Simulation summary

antiparallel bilayer of Bi2Te3 sliding from AbCaB CbAcB to AbCaB AcBaC stacking, sites lettered from the bottom, anions in capitals by DFT-LDA (remark: not checked against measurements) -> C11 component of the monolayer's 2D stiffness tensor 58.0 N/m, C12 component of the monolayer's 2D stiffness tensor 15.7 N/m
Si2H6 adsorbed on Si-terminated CoSi2(111) precovered with 2.7 Me-amd per nm², 1.49 nm² cell, Me-amd: N,N'-dimethylacetamidinate by rev-vdW-DF2 (remark: the layer has a lower arrangement that the search missed) -> max. Si-H bond length (adsorbate) 1.50 Å, Si–Si bond length in the adsorbate 2.35 Å
reaction Al(CH3CH(CH2)CH3)2(Cp)* → Al(CH3CH(CH2)CH3)(Cp)* + CH3CH(CH2)CH3* on Al/Cu-terminated η2-CuAl(001) (axes b < c < a) by harmonic transition-state theory on RPBE//rev-vdW-DF2 -> 300 °C reverse rate constant per site at unit coverages, log10(k/s⁻¹) 5.6, log10 of the reactive sticking coefficient at 300 °C -11.5
In4AsP3 in P-43m, Br on P's site, an ordered alloy, with the pure elements as reservoirs by rev-vdW-DF2 with HSE06 band edges (remark: not checked against measurements) -> formation energy (E_F = E_g/2) 0.06 eV, equilibrium charge state for a mid-gap Fermi level 2 e
clean anatase TiO2(101) surface, reaction Ti(OiPr)4 → Ti(OiPr)3* + OiPr* (dissociative adsorption), 1.16 nm² cell by ωB97M-V//r2SCAN+rVV10 (remark: r2SCAN+rVV10 missed its lab check on barriers; a higher saddle may lie on the way; crowded by its periodic images; the saddle covers only a later part of the step) -> transition-state energy relative to the adsorbed state 0.06 eV, E_TS relative to separated reactants -2.66 eV, overall activation energy, largest rise from any state to a later one 0.06 eV
single Au adatom at an A step (with a square microfacet) of Ir(111) by r2SCAN+rVV10 (remark: this method missed its lab check on barriers) -> hop barrier on the terrace at the top of the step 0.180 eV, energy barrier for hops parallel to the step, at its lower edge 0.514 eV, step-down diffusion barrier via the hopping mechanism, relative to the upper-edge site 0.088 eV, step-edge (Ehrlich–Schwoebel) barrier for interlayer hopping, descent saddle minus terrace saddle -0.166 eV
diffusion of the pair of substitutional Cu and a vacancy on Ti sites along the Σ3 (111)[1-10] symmetric tilt grain boundary in rock-salt TiN by r2SCAN meta-GGA (remark: not checked against measurements) -> defect formation energy at the boundary minus that of the same defect in bulk TiN 0.19 eV
reaction Al(EtCp)(CH3)2* → Al(EtCp)(CH3)* + CH3* on Al/Ni-terminated NiAl(110) by harmonic transition-state theory on optB88-vdW//rev-vdW-DF2 (remark: the same calculation in rev-vdW-DF2 missed its lab check on barriers; an adsorbate's ring lies on the surface, and has nearly left its metal) -> log₁₀ of the forward rate constant k_f (s⁻¹) at 200 °C 13.0, log₁₀ of the forward rate constant k_f (s⁻¹) at 300 °C 13.1, log₁₀ of the forward rate constant k_f (s⁻¹) at 400 °C 13.1
AlIr in Pm-3m, V substituting for Ir at the (110) antiphase boundary, with a shift of 1/2[1-11], after sliding sideways from the ideal structure by RPBE on r2SCAN geometries (remark: not checked against measurements) -> segregation energy at the site closest to the fault plane (negative = bound) 0.090 eV
β-Si3N4(0001) with 6.0 NH2 and 6.0 NH per nm², reaction N-SiMe(NMe2)2* + NH3 → N-SiMe(NH2)(NMe2)* + HNMe2 (co-reactant's ligand exchange; following N-H* + SiMe(NMe2)3 → N-SiMe(NMe2)2* + HNMe2; the grafted Si is bonded to one NH of the surface), 1.50 nm² cell by r2SCAN+rVV10 -> length of the newly formed Si–N bond in the product 1.72 Å
Si2Cl6(ads) → SiCl2SiCl3(ads) + Cl(ads) on Mo3Si(110) (Si termination, Br precoverage 5.9 nm⁻²), 1.35 nm² cell by r2SCAN+rVV10//rev-vdW-DF2 (remark: the same calculation in rev-vdW-DF2 missed its lab check on clean surfaces' barriers; DFT didn't follow the whole path) -> E_a from the adsorbed reactant 1.36 eV, transition-state energy relative to the gas-phase reactant 0.89 eV
Ga vacancy near the interface between HfO2 and GaN(0001), 6.1 Å into the GaN from interface 1, the Ga face, (0001), of GaN against HfO2, at a site bonded to 4 N by HSE06 hybrid DFT (remark: one site in one model; the defect moves or rebonds away from this site; a broken-symmetry spin state; this method missed its lab check) -> effective Hubbard correlation energy U of the defect at charge +2 0.12 eV, effective Hubbard correlation energy U of the defect at charge +1 -0.53 eV
*MoO2Cl2 → *MoOCl2 + *O on CH3*-precovered Mo(110), 3.6 CH3* nm⁻², 1.12 nm² cell by rev-vdW-DF2 (remark: this method missed its lab check on clean surfaces' barriers) -> E_a from the adsorbed reactant 0.14 eV
4H-SiC in P6_3mc, vacancy–P complex (V_Si–P_Si), 4H polytype, charge -1, Cs symmetry, local vibrational mode: the highest of 2, mainly a stretch of C-P by r2SCAN meta-GGA -> change in harmonic vibrational frequency when carbon-13 replaces one carbon-12 atom 1.70 Å from the defect's phosphorus -29.0 1/cm
baddeleyite-type HfO2, vacancy–Lu complex (V_O–Lu_Hf), in its lowest form at each charge by HSE06 hybrid DFT (remark: the supercell may bias an open shell's anisotropy; not checked against measurements) -> dE_f/dε for biaxial strain in the (001) plane, tension positive, q = 0 -36 meV/%, dE_f/dε (uniaxial stress ∥ [100], tensile ε > 0, q = 0) -23 meV/%
wurtzite ZnO with S on 8.33% of the anion sites, stress-free, Zn48O44S4 cell, uniform polarization reversal through the layered hexagonal structure by DFT-LDA (remark: the same calculation in r2SCAN+rVV10 missed its lab check; real films switch at far lower fields) -> intrinsic E_c from the steepest slope of the path (forward) 24.2 MV/cm, intrinsic coercive field for backward switching, from the steepest slope of the energy path 24.3 MV/cm
Ni(CO)4 on Ni/Si-terminated NiSi(111) with 6.9 preadsorbed CO per nm², 1.16 nm² cell by optB88-vdW//rev-vdW-DF2 (remark: the same calculation in rev-vdW-DF2 missed its lab check on clean surfaces; the surface itself rearranges; an adsorbed state may be short-lived; it binds differently on the clean surface) -> E_ads − E_ads(clean surface), positive if weaker 0.45 eV
Si•(Si₂Ge) dangling bond near the SiO2/Si0.75Ge0.25(110) interface with the Si0.75Ge0.25 held to the Si in-plane lattice, 0.8 Å into the Si0.75Ge0.25 from interface 2, total charge +1, reaction: Si-H + H in a bond of the channel → bare Si + H2 by r2SCAN + harmonic transition-state theory (remark: one path at one site in one model; the reactants have a lower arrangement; only H's modes are counted; no tunnelling; the same calculation in HSE06 missed its lab check) -> k_H/k_D for the forward reaction at 125 °C 2.2, k_H/k_D for the forward reaction at 400 °C 1.7
reaction Cu(Me-amd)* → Cu* + Me-amd* on Al-terminated θ-CuAl2(001) precovered with 6.2 C2H5 per nm², 1.46 nm² cell, Me-amd: N,N'-dimethylacetamidinate by rev-vdW-DF2 (remark: this method missed its lab check on clean surfaces' barriers; the surface itself rearranges; the layer rearranges into a higher form than its reference, and a lower one may exist; the layer has a lower arrangement that the search missed; the barrier may be far too high, as the path may not begin at the reactant's lowest pose; the saddle has no imaginary mode on a rigid slab) -> E_a from the adsorbed reactant 0.38 eV
silicon-rich amorphous SiN:H network in which H makes up 13% of the atoms (Si52N56H16 cell), reaction Si-N + HBr → Si-Br + H-N of one molecule with one Si-N bond, at one 1.82 Å bond picked as typical, with the attacked Si bonded to 3 N and 1 Si, and the leaving N to 3 Si at angles of 104° and 113° to the bond by r2SCAN+rVV10 (remark: the glass is a bond-switching model) -> calculated E_g (Γ point, unreacted cell without the molecule) 2.65 eV
amorphous gallium-zinc oxide (1:1 Ga:Zn), Ga atom (neighbours O at 1.83, 1.89 and 1.90 Å; H at 1.62 Å; nearest metal Zn at 2.85 Å; 1.62 Å from the defect) at an O vacancy holding one H (charge +1; as H on metal; the missing O was bonded to 2 Ga and 2 Zn; nearest metals Ga at 1.8 Å, Ga at 2.1 Å, Zn at 2.4 Å, Zn at 2.4 Å and Zn at 3.5 Å) by LAK on r2SCAN geometries (remark: such values missed their lab check; a learned potential made the glass) -> ⁷¹Ga C_Q 17.3 MHz, EFG asymmetry parameter η 0.66
α-cristobalite SiO2(101) with 4.9 single Si-OH groups per nm², reaction O-H* + VCp2 → O-V(C5H5)* + CpH (first ligand exchange), 1.63 nm² cell by HSE06-D3(BJ)//r2SCAN+rVV10 (remark: r2SCAN+rVV10 missed its lab check on barriers; a second program differs on some of this step's energies) -> transition-state energy relative to the adsorbed state 1.21 eV, E_TS relative to separated reactants 0.40 eV, reverse activation energy from the adsorbed products 0.67 eV, E_a,overall incl. desorption (largest energy increase from any state to a later one) 1.63 eV
O_i in amorphous InGaZnO4 generated with a cooling rate of 270 K/ps, at a site where it rests at charge 0 as a peroxide ion, with O bonded to Zn at 1.94 Å, Zn at 1.98 Å, and O bonded to Zn at 1.93 Å, In at 2.15 Å by HSE06 (relaxed in HSE06) (remark: a learned potential made the glass; not checked against measurements, and a related check on crystals missed; one site in one model; includes a lasting rearrangement of the glass) -> effective U of the defect -0.37 eV
an O vacancy near the interface of HfSiO4 on Si(001), 0.7 Å into the amorphous HfSiO4 from interface 2, the lower (001) face of Si against HfSiO4, at a site bonded to 2 Hf + 1 Si by HISS (remark: one site in one model; not converged with the cell's size; a lower structure may be missing; the same calculation in HSE06 missed its lab check) -> E(+2/0) − E_V, with E_V of Si 0.16 eV
Sr/1T-TiS2 monolayer with one upper-face S monovacancy (one Sr atom, no substrate), at the transition state for passing through by r2SCAN+rVV10 -> ΔE_def(sheet) 4.76 eV
the gas-phase protolysis Ti(N(CH3)2)3Cp + N2H4 → Ti(N(CH3)2)3(NH2NH) + CpH by ωB97X-D3(BJ) -> entropy of activation at 298 K with respect to the free reactants (singlet channel, 1 bar standard state) -165.2 J/(mol K), ΔZPE‡ (singlet, relative to separated reactants) -14.1 kJ mol⁻¹
Si0.5Ge0.5(100)-(2×1), with one F on each dimer atom, etch step (*Ge)(*Si)(*SiF)GeF + H(g) → (*Ge)(*Si)GeHF + *SiF• (H• breaking the Ge-Si dimer bond, from the Ge side), at a site with one Ge that starts bonded to F at 1.75, Si at 2.40, Si at 2.47 and Ge at 2.44 Å, whose 2.47 Å bond breaks, 1.22 nm² cell by rev-vdW-DF2//r2SCAN+rVV10 (remark: not checked against measurements; one random arrangement of the alloy) -> reaction energy from separated reactants to product at the most favorable site found -1.50 eV
amorphous indium-gallium oxide (2:1 In:Ga), Ga atom (bonded to 4 O; 2.77 Å from the defect) at interstitial H (charge +1; as a hydroxyl; nearest metals In at 2.6 Å, In at 2.6 Å, In at 2.8 Å, Ga at 2.8 Å and Ga at 3.0 Å) by HSE06 on r2SCAN geometries (remark: such values missed their lab check; a learned potential made the glass) -> ⁷¹Ga C_Q -14.9 MHz
α-Al2O3 in R-3c, Hf–Ge complex (Hf_Al–Ge_Al), in its lowest form at each charge by HSE06 hybrid DFT (remark: the supercell may bias an open shell's anisotropy; a charge isn't stable at this strain; not checked against measurements) -> (0/-1) charge transition level above the VBM at -2% biaxial strain in the (001) plane 7.218 eV
cubic Y2O3 in Ia-3, Hf on Y's site next to a vacancy of O, charge +1, on the Y site with 6 O at 2.25 to 2.33 Å, atom: O with 1 Hf at 2.09 Å and 3 Y at 2.30 to 2.37 Å, 2.1 Å from the defect by PBEsol ΔSCF on r2SCAN geometries (remark: such values missed their lab check) -> ΔBE(O 1s) vs. defect-free bulk 0.53 eV
Si₂=N• dangling bond with added F near the polar-face Si3N4/GaN interface, 5.4 Å into the amorphous Si3N4 from interface 1, the Ga face, (0001), of GaN against Si3N4 by HISS (remark: one site in one model; the site was built around H, so may be tight; a lower structure may be missing; the passivant doesn't stay bonded at the defect; the defect moves or rebonds away from this site; not checked against measurements) -> final-minus-initial energy of the passivation reaction, exchanging atoms with molecular F2, at E_F = E_v + E_g/2 of GaN -2.34 eV, energy of passivation by HF with release of 1/2 H2 (exothermic if negative), Fermi level at mid-gap of GaN 0.70 eV
*N2H4 → *NH2NH + *H on CH2CHCH2*-precovered Ru(0001), 2.9 CH2CHCH2* nm⁻², 1.02 nm² cell by RPBE//rev-vdW-DF2 (remark: not checked against measurements) -> energy of reaction with all species adsorbed separately -0.67 eV